First-principles data

| compound | case | theory | remark | result |
|---|---|---|---|---|
| Al(CH3CH(CH2)CH3)2 adsorbed on Al-terminated γ-TiAl(110) | - | rev-vdW-DF2 | some starts fell apart, so it may be short-lived | shortest bond from adsorbate Al to surface Al 2.59 Å; shortest bond from adsorbate Al to surface Ti 2.73 Å; shortest bond from adsorbate C to surface Al 2.29 Å; longest Al-C bond length within the adsorbate 2.20 Å; longest C-C bond length within the adsorbate 1.54 Å |
| Al(CH3)2Cl/NiAl(110) adsorption system (Al/Ni-terminated, 12.8 Al/nm² preadsorbed) | slab area 0.94 × 10⁻¹⁴ cm² per cell | rev-vdW-DF2 | - | shortest bond from adsorbate Al to surface Al 2.79 Å; shortest bond from adsorbate Cl to surface Al 2.28 Å; Al-C bond length within the adsorbate 1.97 Å; Al-Cl bond length within the adsorbate 2.44 Å |
| Al(CH3CH(CH2)CH3)(dmap) adsorbed on Al-terminated θ-CuAl2(001) | dmap: 1-dimethylamino-2-propoxide | rev-vdW-DF2 | - | shortest bond from adsorbate Al to surface Al 2.62 Å; shortest bond from adsorbate O to surface Al 1.90 Å; Al-C bond length within the adsorbate 2.00 Å; longest C-C bond length within the adsorbate 1.54 Å; Al-O bond length within the adsorbate 1.89 Å; C-O bond length within the adsorbate 1.45 Å |
| Al(C2H5)2(MeCp) adsorbed on Al/Sc-terminated Al3Sc(111) | - | rev-vdW-DF2 | - | shortest bond from adsorbate Al to surface Al 2.82 Å; shortest bond from adsorbate Al to surface Sc 2.99 Å; shortest bond from adsorbate C to surface Sc 2.50 Å; shortest bond from adsorbate H to surface Sc 2.19 Å; longest Al-C bond length within the adsorbate 2.27 Å; longest C-C bond length within the adsorbate 1.54 Å |
| AlCl adspecies on the Al termination of Al3Ta(110) | - | rev-vdW-DF2 | some starts fell apart, so it may be short-lived | shortest bond from adsorbate Al to surface Al 2.52 Å; shortest bond from adsorbate Al to surface Ta 2.63 Å; Al-Cl bond length within the adsorbate 2.14 Å |